DFT results

mBEEF gives Hg substituting for Al in B2 PdAl in Pm-3m (1 in 16) (remark: doubtful) an energy of substitution of 2.0 eV.
DFT-PBEsol predicts that Zn_Hf in hafnium disilicide in C2/c, no. 15 (1/10 substitution) has an energy of substitution of 3.9 eV.
MS0 gives Nb_Ta (site 1 of 2) in Al1 B8 Ta3 in P6/mmm, no. 191 (1/12 substitution) (remark: doubtful: it includes the strain energy of another functional's geometry) an energy of substitution of -0.4 eV.
SevenNet-0 (machine-learned potential) predicts that Cd substituting for In in InGaSe3 in P21/m (1 in 8) (remark: doubtful: it includes the strain energy of another functional's geometry) has an energy of substitution of 0.4 eV.